Simulation summary

We ran DFT-r2SCAN on a neutral missing Ta atom in C14 V2Ta (36-atom cell) and found that its density of states within about 0.4 eV of the Fermi energy is 1.068 states/eV per atom.
When a neutral interstitial H atom in WNb3O6 (P1) (30-atom cell) is calculated with DFT-r2SCAN (remark: doubtful: the cells may differ in a second way, such as a distortion that only some of them made, so their differences needn't come from the stated change), the density of states within about 0.4 eV of the Fermi energy is 0.330 states/eV per atom.
When a Ni atom occupying a Zn lattice site in Zn2Ca2Sr (I4/mmm) (10% Ni) is calculated with DFT-r2SCAN, the density of states within about 0.4 eV of the Fermi energy is 0.852 states/eV per atom.
When HfTiN (P3m1) is calculated with HSEsol, the density of states within about 0.4 eV of the Fermi energy is 0.534 states/eV per atom.
We ran DFT-r2SCAN on NiMnN2 (I-42d) and found that its density of states within about 0.4 eV of the Fermi energy is 0.686 states/eV per atom.
When a neutral missing C atom in SnY2C (R-3m) (28-atom cell) is calculated with DFT-PBEsol, the density of states within about 0.4 eV of the Fermi energy is 0.427 states/eV per atom.
When RhMg2 (I4/mmm) is calculated with DFT-HSE06, the density of states within about 0.4 eV of the Fermi energy is 0.249 states/eV per atom.
We ran BEEF-vdW on Cd substituting for Zn in SrAu2Zn2 (I4/mmm) (10% Cd) and found that its density of states within about 0.4 eV of the Fermi energy is 0.419 states/eV per atom.
We ran DFT (LDA) on Hf6Zn5CoN2 (Cm) (close pair) (remark: doubtful: the average over energy may be far from the value at the Fermi level itself, and can even change the other way) and found that its density of states within about 0.4 eV of the Fermi energy is 0.597 states/eV per atom.
When AlTi2C (R-3m) is calculated with r2SCAN+rVV10, the density of states within about 0.4 eV of the Fermi energy is 0.387 states/eV per atom.
When a neutral missing Hf atom (site 1 of 2) in NbHf4C5 (C2/m) (30-atom cell) is calculated with DFT-PBEsol (remark: doubtful: it relaxed to a cell whose proportions differ from the given one's by over 8%), the density of states within about 0.4 eV of the Fermi energy is 0.351 states/eV per atom.
When a neutral missing Al atom in AlTi7 (Fm-3m) (32-atom cell) is calculated with DFT-PBEsol, the density of states within about 0.4 eV of the Fermi energy is 1.554 states/eV per atom.
When a Bi atom occupying a W lattice site in WP2 (C2/m) (1 in 12) is calculated with r2SCAN+SOC, the density of states within about 0.4 eV of the Fermi energy is 0.335 states/eV per atom.
When a neutral missing Al atom (next to 6 Al and 6 Mo) in Al2Mo3Nb3C4 (P3m1) (48-atom cell) is calculated with HISS, the density of states within about 0.4 eV of the Fermi energy is 0.330 states/eV per atom.
We ran rVV10 on a Se atom occupying a Te lattice site (site 1 of 3) in TiHf2Te6 (P-3m1) (1 in 24) and found that its density of states within about 0.4 eV of the Fermi energy is 0.389 states/eV per atom.
When Al2CuAgTi2 (Amm2) is calculated with DFT-HSE06, the density of states within about 0.4 eV of the Fermi energy is 0.364 states/eV per atom, the DOS spin polarization near E_F is -0.33 % and the max. atomic spin moment m_s is 1.334 Bohr magnetons.
When a Cu atom occupying a Cr lattice site in MoSi2-type AlCr2 (1 in 18) is calculated with DFT-r2SCAN, the density of states within about 0.4 eV of the Fermi energy is 0.667 states/eV per atom.
We ran r2SCAN+rVV10 on Cr3Cu2SbS8 (R-3m) and found that its density of states within about 0.4 eV of the Fermi energy is 0.257 states/eV per atom, its DOS spin polarization near E_F is 27.99 % and its max. atomic spin moment m_s is 2.860 Bohr magnetons.
When a neutral Cu-on-Mg antisite in MgZrRhCu (F-43m) (32-atom cell) is calculated with DFT-PBEsol, the density of states within about 0.4 eV of the Fermi energy is 0.720 states/eV per atom.
When As substituting for P (5-fold site) in MoP2 (Cmc21) (12.5% As) is calculated with r2SCAN+SOC, the density of states within about 0.4 eV of the Fermi energy is 0.172 states/eV per atom.
When Ca5Ge3O (Fmmm) is calculated with DFT-r2SCAN, the density of states within about 0.4 eV of the Fermi energy is 0.522 states/eV per atom.
We ran DFT-HSE06 on Ni3PtSr2Ge4 (P-4m2) and found that its density of states within about 0.4 eV of the Fermi energy is 0.403 states/eV per atom.
We ran SG4 on Ba6Na16N (Im-3m) and found that its density of states within about 0.4 eV of the Fermi energy is 0.817 states/eV per atom.
We ran DFT-PBEsol on a Fe atom occupying a Nb lattice site in Nb4O5 (P42/nmc) (1 in 16) and found that its density of states within about 0.4 eV of the Fermi energy is 0.333 states/eV per atom, its DOS spin polarization near E_F is 5.59 %, its net spin magnetisation per cell is 2.224 Bohr magnetons and its max. atomic spin moment m_s is 2.677 Bohr magnetons.